| Crystal | Space group | Method | Result |
|---|---|---|---|
| Ta2Pd9Au | No. 123 | r²SCAN | average volume of tantalum atoms by Bader partitioning 12.8 Å^3; average volume of palladium atoms by Bader partitioning 15.6 Å^3; average volume of gold atoms by Bader partitioning 18.0 Å^3 |
| CsK2TcBr8 | No. 10 | r²SCAN+rVV10 | average volume of cesium atoms by Bader partitioning 38.6 Å^3; average volume of potassium atoms by Bader partitioning 20.6 Å^3; average volume of technetium atoms by Bader partitioning 13.8 Å^3; average volume of bromine atoms by Bader partitioning 35.9 Å^3 |
| Y3AsO6 | No. 36 | r²SCAN | average volume of yttrium atoms by Bader partitioning 12.8 Å^3; average volume of arsenic atoms by Bader partitioning 15.4 Å^3; average volume of oxygen atoms by Bader partitioning 14.6 Å^3 |
| IrPdGe2 | No. 26 | r²SCAN | average volume of iridium atoms by Bader partitioning 18.7 Å^3; average volume of palladium atoms by Bader partitioning 16.9 Å^3; average volume of germanium atoms by Bader partitioning 13.9 Å^3 |
| Ta2MoIr | No. 225 | r²SCAN | average volume of tantalum atoms by Bader partitioning 13.5 Å^3; average volume of molybdenum atoms by Bader partitioning 16.7 Å^3; average volume of iridium atoms by Bader partitioning 21.3 Å^3 |
| Ti2MnFe | No. 123 | r²SCAN | average volume of titanium atoms by Bader partitioning 9.8 Å^3; average volume of manganese atoms by Bader partitioning 16.0 Å^3; average volume of iron atoms by Bader partitioning 16.6 Å^3 |
| Zr2VGa2 | No. 127 | r²SCAN | average volume of zirconium atoms by Bader partitioning 16.0 Å^3; average volume of vanadium atoms by Bader partitioning 17.1 Å^3; average volume of gallium atoms by Bader partitioning 21.6 Å^3 |
| Ca2LaGeS4Cl3 | Cmc21 | r²SCAN | average volume of calcium atoms by Bader partitioning 13.4 Å^3; average volume of lanthanum atoms by Bader partitioning 20.7 Å^3; average volume of germanium atoms by Bader partitioning 12.2 Å^3; average volume of sulfur atoms by Bader partitioning 28.0 Å^3; average volume of chlorine atoms by Bader partitioning 29.4 Å^3 |
| LaScSe2 | No. 166 | r²SCAN | average volume of lanthanum atoms by Bader partitioning 23.8 Å^3; average volume of scandium atoms by Bader partitioning 11.7 Å^3; average volume of selenium atoms by Bader partitioning 30.5 Å^3 |
| CsNaOs2O8 | No. 164 | r²SCAN | average volume of cesium atoms by Bader partitioning 35.5 Å^3; average volume of sodium atoms by Bader partitioning 8.3 Å^3; average volume of osmium atoms by Bader partitioning 14.0 Å^3; average volume of oxygen atoms by Bader partitioning 19.6 Å^3 |
| Li3GaAs2 | No. 72 | r²SCAN | average volume of lithium atoms by Bader partitioning 4.0 Å^3; average volume of gallium atoms by Bader partitioning 16.5 Å^3; average volume of arsenic atoms by Bader partitioning 39.8 Å^3 |
| Ti5Rh3 | No. 229 | r²SCAN | average volume of titanium atoms by Bader partitioning 10.9 Å^3; average volume of rhodium atoms by Bader partitioning 21.7 Å^3 |
| YSc2Pd2 | No. 127 | r²SCAN | average volume of yttrium atoms by Bader partitioning 20.8 Å^3; average volume of scandium atoms by Bader partitioning 12.7 Å^3; average volume of palladium atoms by Bader partitioning 29.8 Å^3 |
| CoTi6N3 | No. 11 | r²SCAN | average volume of cobalt atoms by Bader partitioning 20.3 Å^3; average volume of titanium atoms by Bader partitioning 10.9 Å^3; average volume of nitrogen atoms by Bader partitioning 11.4 Å^3 |
| Fr2NaYbCl6 | Fm-3m | r²SCAN+rVV10 | average volume of francium atoms by Bader partitioning 41.4 Å^3; average volume of sodium atoms by Bader partitioning 8.8 Å^3; average volume of ytterbium atoms by Bader partitioning 13.4 Å^3; average volume of chlorine atoms by Bader partitioning 32.6 Å^3 |
| Ag5BiSe6 | No. 12 | r²SCAN | average volume of silver atoms by Bader partitioning 19.2 Å^3; average volume of bismuth atoms by Bader partitioning 23.3 Å^3; average volume of selenium atoms by Bader partitioning 25.6 Å^3 |